| Compound | Case | Theory | Remark | Vacuum potential energy step change from the unmodified surface, relative to the deep-slab potential [eV] |
|---|---|---|---|---|
| surface of amorphous HfO2, initially clean, on which O atoms at an areal density of 5.0 nm⁻² have each been replaced with 2 Br | surface unit cell of 1.20 nm² | r²SCAN+rVV10 | a rebuilt layer, which a real surface needn't reach; one patch of a glass that a learned potential made | 1.12 |
| (101)-oriented anatase-phase TiO2 with HF adsorbed on its previously bare surface at an areal density of 0.9 nm⁻² | surface unit cell of 1.16 nm² | rev-vdW-DF2//r²SCAN+rVV10 | - | 0.08 |